Calculated properties

Calculations on Sc2O3 (R-3c) with HSE06 yield a calculated VBM–CBM gap of 6.03 eV. Experiment gives Sc2O3 (Ia-3) a band gap of 6.0 eV (approximate).
With r2SCAN, we obtain for SbAsN₆ (R3, no. 146) (+1.5% strain along the [112̄0] axis, no transverse cell relaxation) a ⟨dNN⟩ of 1.579 Å, a shortest bond length from Sb to its first coordination sphere of 2.167 Å and a longest Sb bond length in the first coordination shell of 2.178 Å.
Calculations on HfPt₂S₃Se₃ (P3m1, no. 156) with vdW-DF3-opt2 yield a formation energy of -0.75 eV per atom.
Calculations on TiV₃C₂N₂ (I4/mmm, no. 139) with r²SCAN-L yield a N(E) within ~0.2 eV of EF of 0.638 states/eV per atom.
Calculations on Ti₃Mo (Immm, no. 71) with PET-OMAD-S (machine-learned potential) (remark: without LO-TO splitting) yield a highest Γ-point phonon frequency of 240 cm^-1.
With PBEsol, we obtain for Sn₃Pb₂S₂Se₃ (Imm2, no. 44) (remark: doubtful: the cell and its end members may not have kept one structure) an energy of mixing ΔE_mix (reference states: Pb₅S₂Se₃ and Sn₅S₂Se₃, both in space group Immm) of 2.916 meV/atom.
Calculations on PdCuP2 (P-3m1) with HSE06 yield a N(E) within ~0.4 eV of EF of 0.304 states/eV per atom.
With mBJ, we obtain for GaAl₆BN₈ (P4̄m2, no. 115) (remark: doubtful) an orientationally averaged effective hole mass (harmonic average) of 0.731 m₀.
With HSE06, we obtain for Pt₂Cu₅Ni (I4/mmm, no. 139) ((100) biaxial strain, ε = +1%) a total energy per atom referenced to zero strain of 2.065 meV/atom and a mean in-plane stress σ∥ (positive = tensile) of 2.638 GPa.
With PBEsol, we obtain for CaMgFe4O6 (C2/m) a magnetic moment of 1.33 Bohr magnetons per atom.
With HSE06, we obtain for Ti6AlSn (P4/mmm) a calculated VBM–CBM gap of 0.00 eV.
With B1WC, we obtain for BeCd₂Te₃ (Cmc2₁, no. 36) (cell parameters taken from BeHg₂Te₃) a calculated VBM–CBM gap of 2.23 eV.